Computed values

| Crystal | Symmetry | System | Theory | Result |
|---|---|---|---|---|
| AgCd2AlSe4 | I-42m | Al on Cd's site | the study of a defect (r2SCAN, against HSE06's band edges) | ΔE_f of the defect at midgap under optimal growth conditions for its formation 0.10 eV |
| Ag3PS4 | Pmn21 | cobalt at an interstitial site | the study of a defect (r2SCAN, against HSE06's band edges) | ΔE_f of the defect at midgap under optimal growth conditions for its formation 2.06 eV; ΔE_f of the interstitial (E_F at mid-gap, μ of the pure element) 1.17 eV |
| B4C | Cm | beryllium-on-boron substitution | the study of a defect (r2SCAN, against HSE06's band edges) | ΔE_f of the defect at midgap under optimal growth conditions for its formation 1.13 eV |
| Mg2Ni3O8 | C2/m | Cu on Ni's site | the study of a defect (r2SCAN, against HSE06's band edges) | ΔE_f of the defect at midgap under optimal growth conditions for its formation 0.95 eV |
| realgar (As4S4) | - | lead-on-arsenic substitution | the study of a defect (r2SCAN+rVV10, against HSE06's band edges) | ΔE_f of the defect at midgap under optimal growth conditions for its formation 1.18 eV |
| GeO16Si7 | P3121 | aluminum at an interstitial site | the study of a defect (r2SCAN, against HSE06's band edges) | ΔE_f of the defect at midgap under optimal growth conditions for its formation 2.44 eV; ΔE_f of the interstitial (E_F at mid-gap, μ of the pure element) -1.79 eV |
| Cu3PSe2S2 | Pmn21 | Mn on P's site | the study of a defect (r2SCAN, against HSE06's band edges) | ΔE_f of the defect at midgap under optimal growth conditions for its formation 0.31 eV |
| Ag2CdSSnTe3 | Cm | iron at an interstitial site | the study of a defect (r2SCAN+rVV10, against HSE06's band edges) | ΔE_f of the defect at midgap under optimal growth conditions for its formation 2.05 eV; ΔE_f of the interstitial (E_F at mid-gap, μ of the pure element) 1.41 eV |